{"compound": "SnTaS2Se2", "space_group": "Pm, No. 6", "method": "r2SCAN+D3(BJ)", "lattice constant a [Å]": 5.955, "lattice constant b [Å]": 3.611, "lattice constant c [Å]": 6.649, "density [g/cm³]": 6.061, "mean distance to the nearest neighbour [Å]": 2.525, "β of the conventional cell [°]": 91.16}